DFT results

1. Nb2Zr4C3N3 (#12), W_{Zr} defect, 1/12 substitution: HSE06 hybrid DFT density of states within about 0.4 eV of the Fermi level 0.209 states/eV per atom
2. 1T-titanium ditelluride (#164): DFT-LDA density of states within about 0.4 eV of the Fermi level 0.560 states/eV per atom
3. Pd2Ca3 (#127), neutral N_{i} defect, 30 atoms/cell: HSE12 density of states within about 0.4 eV of the Fermi level 0.310 states/eV per atom
4. Ni3Pt4Mo (#12): HSE06 hybrid DFT density of states within about 0.4 eV of the Fermi level 0.343 states/eV per atom, largest spin moment on one atom 1.350 μB
5. Pt2S2SeTe (#8), neutral S_{Pt} defect (next to 3 S, 1 Se and 2 Te), 36 atoms/cell: vdW-DF2 density of states within about 0.4 eV of the Fermi level 0.228 states/eV per atom
6. Ga2PtMg6 (#189), Cu_{Pt} defect, with 25% copper: PBEsol+SOC density of states within about 0.4 eV of the Fermi level 0.346 states/eV per atom
7. ZrCu2Ga (Fm-3m), Si substituting for Ga, 1 in 8: BEEF-vdW density of states within about 0.4 eV of the Fermi level 0.326 states/eV per atom
8. MgY2Cd4 (C2/m): r2SCAN+D3(BJ)-ATM density of states within about 0.4 eV of the Fermi level 0.603 states/eV per atom
9. ordered W0.8Mo0.2Si2 (#71): SCAN density of states within about 0.4 eV of the Fermi level 0.092 states/eV per atom
10. Sr2PdSn3 (Fmmm), Pt substituting for Pd, 1 in 4: N12 density of states within about 0.4 eV of the Fermi level 0.457 states/eV per atom
11. V3Ag2S6Se (#189): r2SCAN+rVV10 density of states within about 0.4 eV of the Fermi level 0.450 states/eV per atom
12. In2Cu9Mg (#12), neutral In_{Cu} defect (site 3 of 3), 36 atoms/cell: r2SCAN meta-GGA density of states within about 0.4 eV of the Fermi level 0.352 states/eV per atom
13. NiLaO3 (#167), Sc_{Ni} defect, 1/8 substitution: DFT (PBEsol) density of states within about 0.4 eV of the Fermi level 0.303 states/eV per atom, spin polarisation near the Fermi level -5.11 %, net spin moment of the cell 0.955 μB, largest spin moment on one atom 0.140 μB
14. LaRh3Ga2 (P6/mmm): SG4 density of states within about 0.4 eV of the Fermi level 0.540 states/eV per atom
15. V2Ti6CN3 (#8), Zr_{Ti} defect (site 1 of 6), 1/18 substitution: HSE06 hybrid DFT density of states within about 0.4 eV of the Fermi level 0.430 states/eV per atom
16. Ni2RhNb (#123): DFT (PBEsol) density of states within about 0.4 eV of the Fermi level 0.644 states/eV per atom
17. Ga8N3As4Sb (#156): HSE06 hybrid DFT density of states within about 0.4 eV of the Fermi level 0.059 states/eV per atom
18. GaCo2Fe (#123): DFT (PBEsol) density of states within about 0.4 eV of the Fermi level 0.609 states/eV per atom, spin polarisation near the Fermi level -14.44 %, largest spin moment on one atom 2.762 μB
19. NbTi2B4 (#71), Ta_{Nb} defect, 1/5 substitution: DFT (PBEsol) density of states within about 0.4 eV of the Fermi level 0.318 states/eV per atom
20. Sn4NbS6Se4 (#156), P_{Se} defect (site 3 of 4), 1/12 substitution: r2SCAN+D3(BJ) density of states within about 0.4 eV of the Fermi level 0.257 states/eV per atom
21. palladium silicide (#157), Li_{Si} defect (site 2 of 2), 1/9 substitution: DFT (PBEsol) density of states within about 0.4 eV of the Fermi level 0.320 states/eV per atom
22. CoRuVSi3 (#160), neutral interstitial vanadium, 24 atoms/cell: r2SCAN+SOC density of states within about 0.4 eV of the Fermi level 0.451 states/eV per atom
23. RhOsBaP2 (#119): BEEF-vdW density of states within about 0.4 eV of the Fermi level 0.389 states/eV per atom
24. NbTi3Cr2N6 (#156), neutral V_{Ti} defect (site 3 of 3), 48 atoms/cell: HSE06 hybrid DFT density of states within about 0.4 eV of the Fermi level 0.204 states/eV per atom, spin polarisation near the Fermi level -21.90 %, net spin moment of the cell 21.51 μB, largest spin moment on one atom 2.589 μB
25. Ba2Au4Ga3Sn (C222), Ni substituting for Au (site 2 of 3), 1 in 12: HSE06 hybrid DFT density of states within about 0.4 eV of the Fermi level 0.377 states/eV per atom
26. Ga4ZnCu3Ca2 (#115), Sn_{Ga} defect (site 3 of 3), 1/16 substitution: r2SCAN+SOC (remark: doubtful: the cells may differ in a second way, such as a distortion that only some of them made, so their differences needn't come from the stated change) density of states within about 0.4 eV of the Fermi level 0.381 states/eV per atom
27. AlCuAgSc (#216): MS-B86bl density of states within about 0.4 eV of the Fermi level 0.397 states/eV per atom
28. Al4PtIr3 (#123), neutral V_{Pt} defect, 32 atoms/cell: optB88-vdW density of states within about 0.4 eV of the Fermi level 0.225 states/eV per atom
29. Mo3Ta3S5NSe6, nanosheet, closely spaced impurity pair: r2SCAN+SOC (remark: doubtful: the cells may differ in a second way, such as a distortion that only some of them made, so their differences needn't come from the stated change) density of states within about 0.4 eV of the Fermi level 0.369 states/eV per atom
30. Ca6AuZn5 (C2/m), Al substituting for Zn (next to 8 Ca), 1 in 15: DFT (PBEsol) density of states within about 0.4 eV of the Fermi level 0.634 states/eV per atom
31. SnGe7C2 (I-4m2), neutral Ge vacancy (site 2 of 4), 50-atom cell: DFT (PBEsol) density of states within about 0.4 eV of the Fermi level 0.280 states/eV per atom
32. orthorhombic tungsten diphosphide, Zn_{W} defect, 1/12 substitution: HSE06 hybrid DFT density of states within about 0.4 eV of the Fermi level 0.147 states/eV per atom